DFT results

the aqueous conversion of [ZnBr(H2O)5]⁺ (octahedral, singlet) to [ZnBr(H2O)4]⁺ (trigonal bipyramidal, singlet) (balanced by liquid water) was studied in PBE0-D3(BJ)/SMD//B3LYP-D4 with no outer waters (remark: not checked against measurements), where its standard Gibbs free energy change at 25 °C equals -5.4 kJ/mol.